Simulation summary

Calculations on splitting of chemisorbed SiI3 into adsorbed SiI2 and an iodine adatom on Si-terminated Mo3Si(110) with rev-vdW-DF2 (remark: this method missed its lab check) yield an E_TS − E_IS, with the adsorbed reactant as initial state of 0.16 eV.

With rev-vdW-DF2, we obtain for the reaction cyclo[CH2CH2CHCHCH]* → CpH* + H* on Rh(111) (remark: this method missed its lab check; the saddle is mainly another motion than the bond's breaking) an E_TS − E_IS, with the adsorbed reactant as initial state of 0.35 eV.

Calculations on the gas-phase reaction Al(CH3CH(CH3)O)(CH3)2 + SiH3OSiOSiH3 → Al(Si(CH3)(OSiH3)2)(CH3CH(CH3)O)(CH3) (second reactant: a molecular model of a twofold Si, which is a silylene; surface modeled: silica) with r²SCAN-D4//ωB97X-D3(BJ) (remark: not checked against measurements) yield an enthalpic barrier at 298 K from infinitely separated reactants along the singlet reaction path of -52.5 kJ mol⁻¹.

With DFT-r2SCAN, we obtain for an O atom (bonded to 3 In; 3.41 Å from the defect) at an O vacancy holding one H (charge +1; as H on metal; the missing O was bonded to 3 In; nearest metals In at 1.9 Å, In at 2.3 Å, In at 2.4 Å, In at 3.4 Å and In at 4.0 Å) in glassy In2O3 (remark: such values missed their lab check; a learned potential made the glass) a ¹⁷O C_Q of 4.99 MHz and an EFG tensor asymmetry of 0.06.

With r²SCAN + dilute-defect thermodynamics with r²SCAN vibrations, we obtain for interstitial Lu in Al2Lu in Fd-3m (in an open site, not as a dumbbell, lowest such form found) (remark: not checked against measurements) a log₁₀ of the thermal-equilibrium defect concentration per lattice site at 400 °C at exact stoichiometry of -43.7, a log10 of the equilibrium defect concentration per lattice site at 400 °C with 0.2 at.% excess Al of -49.7 and a log10 of the equilibrium defect concentration per lattice site at 400 °C with 0.2 at.% excess Lu of -37.7.

With PBE0-D3(BJ)//ωB97X-D3(BJ), we obtain for the gas-phase dissociative electron attachment e⁻ + MoCl2(OMe) → MoCl(OMe) + Cl⁻ (remark: not checked against measurements) a reaction threshold energy from thermochemistry at 0 K of 0.69 eV.

Calculations on an O atom (in HO2; bonded to H and O, and to Hf of the surface) of reacted H2O2 (split into HO2 (on Hf) and H (on O)) on bare monoclinic HfO2(-111) (coverage 0.76 per nm²) with PBEsol ΔSCF on r²SCAN+rVV10 geometries (remark: not checked against measurements; other products may be lower; less sure, as electrons probably drifted into a level that the hole pulls down) yield an O 1s core-level shift with respect to O bound to H and another O in gaseous H2O2 of -2.17 eV.

Calculations on an O atom (bonded to 1 In, 1 Ga and 1 Zn; 2.97 Å from the defect) at an O vacancy (charge 0; the missing O was bonded to 1 In and 2 Ga; nearest metals In at 1.6 Å, Ga at 1.6 Å, Ga at 2.5 Å, Ga at 3.3 Å and Ga at 3.6 Å) in low-density amorphous InGaZnO4 (4.75 g/cm³) with HSE06 on r²SCAN geometries (remark: such values missed their lab check; a learned potential made the glass; includes a lasting rearrangement of the glass) yield a ¹⁷O C_Q of 5.12 MHz.

Calculations on the complex formed by Au on a lattice site and F in an interstitial position (Au_Si–F_i) in Si-I (charge -1, spin 1/2, about Cs symmetry, nucleus: F with 1 Si at 1.63 Å, part of the defect, 2.67 Å from the atom with the most spin) with DFT-HSE06 (remark: sensitive to the k-mesh; rough, as it's sensitive to the k-mesh; in a test radical the isotropic part was over 25% off the all-electron value) yield an isotropic part of the fluorine-19 hyperfine coupling of 64.2 MHz and an axial component b of the fluorine-19 hyperfine interaction (A∥ = a_iso + 2b) of 8.71 MHz.

With DFT-HSE06, we obtain for antisite N on the Al sublattice (NAl) in wurtzite AlN in P6_3mc (charge -1, spin 1/2, about Cs symmetry, nucleus: Al with 4 N at 1.86 to 1.90 Å, 5.4 Å from the atom with the most spin, mean of 2 alike) (remark: the isotropic part lacks core polarization) a smallest-magnitude principal value of the ²⁷Al hyperfine tensor of 1.67 MHz, a ²⁷Al principal hyperfine constant A_ii (middle in magnitude) of 1.79 MHz and a largest-magnitude principal value of the ²⁷Al hyperfine tensor of 2.36 MHz.

Calculations on the gas-phase reaction Ge(OtBu)4 → Ge(OH)(OtBu)3 + Me2C=CH2 with PBE0-D3(BJ) yield an absolute wavenumber of the transition state's imaginary normal mode of 1388 cm^-1, a r‡(C···H), breaking of 1.251 Å, a r‡(O···C), breaking of 2.190 Å and a d_TS(O-H), forming bond of 1.420 Å.

With DFT-r2SCAN, we obtain for an oxygen vacancy in an O-excess (5.6 nm⁻²) stack of monoclinic HfO2(010) between Mo(110) electrodes (site in the monoclinic-phase HfO2 film with 4 Hf bonds, 4.3 Å from the electrode's outermost plane at interface 2, 9.4×10¹³ cm⁻²) (remark: one site in one model; only metastable here) a shortest cross-vacancy Hf-Hf distance of 3.35 Å.

Calculations on a surface Ir atom (bonded to 9 Ir, and to Cl of the adsorbate; 1.2 Å below the adsorbate-free surface's top heavy atom) beside intact adsorbed Cl2 on O-covered Ir(111) (0.25 ML, fcc sites, 2×2) (coverage 0.98 × 10¹⁴ cm⁻²) with PBEsol ΔSCF on r²SCAN+rVV10 geometries (remark: at best metastable, as a reacted form is lower) yield an Ir 4f7/2 core-level binding energy relative to E_F (calibrated against one experimental peak) of 60.56 eV and a XPS chemical shift of Ir 4f7/2 from the substrate component of -0.25 eV.

Calculations on Pt on a lattice site (PtGe) in diamond-cubic Ge in Fd-3m (charge state 0, 1×10²⁰ defects per cm³) with HSE06 (partly with r²SCAN force constants) + T-matrix and Boltzmann transport (remark: the same calculation in r2SCAN missed its lab check; rough, as its electronic state depends on the k-points; rough, as an atom is too loosely held to be harmonic; the force constants are rough) yield a LTC at 300 K with the defect modelled solely by its mass difference ΔM of 43.4 W/m·K and a lattice thermal conductivity κ_L at 300 K including only the force-constant perturbation of the defect of 20.4 W/m·K.

With LAK on r²SCAN geometries, we obtain for a Zn atom (neighbours O at 1.92, 1.92 and 2.04 Å; nearest metal Zn at 2.69 Å; 1.98 Å from the defect) at an O vacancy (charge +1; the missing O was bonded to 1 In and 3 Zn; nearest metals Zn at 2.0 Å, In at 2.0 Å, Zn at 2.3 Å, Zn at 2.4 Å and Zn at 3.6 Å) in amorphous oxide of In and Zn in the atomic ratio 1:5 (remark: not checked against measurements; a learned potential made the glass; the isotropic part lacks core polarization; this form is never the stable one in HSE06) a ⁶⁷Zn isotropic hf coupling of 79.0 MHz, a ⁶⁷Zn hyperfine coupling A_xx (smallest-magnitude principal value) of 69.0 MHz, a principal ⁶⁷Zn hyperfine coupling constant of intermediate magnitude of 73.0 MHz and a ⁶⁷Zn hyperfine tensor eigenvalue of greatest magnitude of 94.0 MHz.

With ωB97M-V//ωB97X-D3(BJ), we obtain for the gas-phase ion-pair formation e⁻ + CHFBr → CFBr⁺ + H⁻ + e⁻ (remark: not checked against measurements) a reaction threshold energy from thermochemistry at 0 K of 12.28 eV.

Calculations on the reaction AlH(Cp)* → AlH* + (Cp)* on Al-terminated Al3Ti(110) with rev-vdW-DF2 (remark: this method missed its lab check; the saddle has no imaginary mode on a rigid slab) yield an E_TS − E_IS, with the adsorbed reactant as initial state of 0.62 eV.

With DFT-r2SCAN, we obtain for an O atom (bonded to 2 In and 1 Ga; 3.23 Å from the defect) at an O vacancy (charge +2; the missing O was bonded to 2 In and 1 Ga; nearest metals In at 2.0 Å, In at 2.4 Å, Ga at 2.6 Å, Ga at 3.0 Å and Ga at 3.4 Å) in amorphous InGaZnO_x (In/Ga/Zn molar ratio 3/2/1) (remark: not checked against measurements; a learned potential made the glass; without the cell's charged background, about 0.2 eV higher per unit of positive charge; with the core hole its sign may differ) an initial-state O 1s core-level shift (CLS) from the mean O binding energy in the defect-free film of -0.35 eV and an initial-state contribution to the O 1s binding energy shift, referenced to the same atom with no defect present of 0.07 eV.

Calculations on the gas-phase reaction Ta(NtBu)(OiPr)3 → Ta(NtBu)(OiPr)2 + OiPr with PBE0-D3(BJ) yield a Ta-O bond length to the leaving ligand in the reactant of 1.894 Å, a cumulative Wiberg-Mayer bond order of the leaving ligand to the remaining fragment of 0.94, an inverse compliance constant of the breaking bond of 394 N/m, a Q_Bader(L), L = leaving ligand, reactant geometry of -0.61 e and a D_e (frozen fragment geometries) of 504 kJ mol⁻¹.

With r²SCAN+rVV10, we obtain for a freestanding ZrO2 membrane with (101) faces and 12 cation layers, derived from the centrosymmetric Pbcn polymorph (indices based on a 5.0 × 5.6 × 5.2 Å unit cell, bare surfaces) (remark: not checked against measurements; the Pbcn crystal isn't quite a minimum; the film left that phase as it relaxed, and what it became depends on the search) an excess normal force per unit width per face along the 5.62 Å cell edge (positive in tension) of 9.99 N/m, a half the slab's total excess 2D stress perpendicular to the 5.62 Å lattice vector (tensile positive) of 12.63 N/m and a magnitude of the excess shear force per unit length per face along the 5.62 Å cell edge of 0.02 N/m.

With rev-vdW-DF2//r²SCAN+rVV10, we obtain for the reaction MoCl5 → MoCl4* + Cl* at a full inhibitor layer of ethanol (bound by EtOH + OH* → C2H5O* + H2O; 5.4 per nm²) on amorphous Al2O3 with 7.2 OH/nm² (1.11 nm² supercell) (remark: not checked against measurements; one patch of a glass that a learned potential made; the slab has a lower form; the top may be a constrained point on the way into the layer) a transition-state energy referenced to the reactants at infinite separation of 0.46 eV and a change in transition-state energy on inhibition, inhibited minus uninhibited, most favourable site on each surface of 1.88 eV.

With PBEsol on rescaled r²SCAN geometries, we obtain for one P atom captured by the Si monovacancy in nickel silicide NiSi in Pnma (P with 6 Ni and 2 Si neighbors, incl. vacancy formation, μ_P from PH3 with H2 released, μ_Si from pure Si) (remark: not checked against measurements) an E_sol (no ZPE) of 0.12 eV and an energy of solution corrected for zero-point vibrations using r2SCAN frequencies of -0.05 eV.

Calculations on Zr(NMe2)4 adsorbed on α-cristobalite SiO2(101) with 4.9 Si-CH3 per nm² (coverage 0.61 per nm², intact) with r²SCAN+rVV10 yield a Q_Bader(adsorbate), net of 0.01 e and a vacuum-level change caused by the adsorbate of -0.03 eV.

With optB88-vdW//rev-vdW-DF2, we obtain for the reaction SiOH* → OH* + Si* on Si-terminated tetragonal MoSi2(112) (remark: the same calculation in rev-vdW-DF2 missed its lab check; the surface itself rearranges) an E_TS − E_IS, with the adsorbed reactant as initial state of 0.60 eV.